Calculated properties

Within finite-field PBEsol, those unreacted O-H bonds that were held in place (3 per cell) around the step O-H* + O-HfCl3* → (O)2HfCl2* + HCl (earlier: HfCl4 binds at O-H and loses Cl as HCl) on hydroxyl-terminated monoclinic HfO2(-111) with 2.3 terminal and 2.3 bridged OH per nm² (1.3 nm² supercell) (remark: not checked against measurements; the product may have lower forms; each bond is taken as a local mode) is found to have a combined infrared band strength of their stretches following the step, for polarisation normal to the surface of 50 km/mol.
Those unreacted Ge-H bonds that were held in place (14 per cell) around the step SiH2* → Si* + H2(g) (bridging the two atoms of one dimer (Ge and Ge)) on otherwise H-covered Si(001)-2×1, with its top layer of Ge (2.4 nm² cell) was studied in finite-field PBEsol (remark: not checked against measurements; each bond is taken as a local mode), where its total infrared stretching intensity before the reaction step, polarised perpendicular to the surface equals 239 km/mol.
Those unreacted O-H bonds that were held in place (4 per cell) around the step O-H* + Si2Cl6 → O-Si(SiCl3)Cl2* + HCl (SiCl3 = trichlorosilyl) on amorphous SiO2 with a surface OH density of 4.1 nm⁻² (1.5 nm² supercell) was studied in finite-field PBEsol (remark: not checked against measurements; one small patch, and a learned potential made the glass; the product may have lower forms; each bond is taken as a local mode), where its combined infrared band strength of their stretches following the step, for polarisation normal to the surface equals 39 km/mol.
Within finite-field PBEsol, those unreacted O-H bonds that were held in place (19 per cell) around the step O-MoF5* + H2O → O-MoF4(OH)* + HF (earlier: MoF6 binds at O-H and loses F as HF) on hydroxylated α-Al2O3(0001) with a bridging OH density of 15.3 nm⁻² (1.4 nm² supercell) (remark: not checked against measurements; the product may have lower forms; each bond is taken as a local mode) is found to have a combined infrared band strength of their stretches following the step, for polarisation normal to the surface of 284 km/mol.
Within finite-field PBEsol, those unreacted Ge-H bonds that were held in place (8 per cell) around the step Si2H6(g) → Si2H5* + H* (at two bonded surface atoms (bare Ge and bare Ge)) on Ge(110) covered with hydrogen except at the reacting site (1.4 nm² supercell) (remark: not checked against measurements; each bond is taken as a local mode) is found to have a total infrared stretching intensity before the reaction step, polarised perpendicular to the surface of 116 km/mol.